Computed values

Within r2SCAN, trigonal F6 Ge1 In1 Tl1 (P3m1, No. 156) is found to have a hole effective mass mh* in the (001) plane of 2.4 m0 and a mh* (∥ c) of 8.7 m0.
hexagonal H2 I4 Nd1 Tb1 (P-6m2, No. 187) was studied in r2SCAN+rVV10, where its number of 5d electrons per neodymium atom in filled states equals 2.0, its number of 5d electrons per terbium atom in filled states equals 2.0, its number of 1s electrons per hydrogen atom in filled states equals 1.2, its normalized first moment of the occupied H 1s projected density of states about the VBM equals -2.44 eV, its number of 5p electrons per iodine atom in filled states equals 5.2 and its normalized first moment of the occupied I 5p projected density of states about the VBM equals -1.84 eV.
Within r2SCAN, monoclinic Ba2 Ga2 Mg1 (C2/m, No. 12) is found to have a nearest-neighbour Ga–Ga distance of 2.46 Å, a closest Mg–Ga contact distance of 2.87 Å, a closest Ba–Mg contact distance of 3.41 Å and a closest Ba–Ga contact distance of 3.47 Å.
Within r2SCAN+rVV10, CsCePdS3 (P21/m) is found to have an average QTAIM charge of Cs of 0.81 e, an average QTAIM charge of Ce of 1.92 e, an average QTAIM charge of Pd of 0.18 e and an average QTAIM charge of S of -0.97 e.
Within r2SCAN+rVV10 shifted to the HSE06 gap, orthorhombic Na4 Sn1 Te4 (P2_12_12_1, No. 19) is found to have a calculated excess of the optical onset over the energy gap of 0.35 eV, an E_onset (direct absorption, α = 10/μm) of 2.41 eV, an absorption coefficient at 589 nm from direct transitions of 1.2 per μm and a η_max of an ideal 0.5 μm thick solar cell (direct transitions only) of 18.7 %.
Within HSE06, trigonal Ce1 K3 O9 U2 (P3m1, No. 156) is found to have a largest sphere-integrated U moment magnitude of 0.87 μB.
Within r2SCAN, monoclinic Pd1 S3 Se2 Y6 (C2/m, No. 12) is found to have a width of the hyperbolic region of 0.00 eV and an average imaginary part of the interband relative permittivity (800–2500 nm) of 29.
Within r2SCAN, triclinic Ag7 Nb1 S6 (P1, No. 1) is found to have a number of 4d electrons per silver atom in filled states of 9.8, a normalized first moment of the occupied Ag 4d projected density of states about the VBM of -3.65 eV, a number of 4d electrons per niobium atom in filled states of 3.9, a number of 3p electrons per sulfur atom in filled states of 4.7 and a normalized first moment of the occupied S 3p projected density of states about the VBM of -3.06 eV.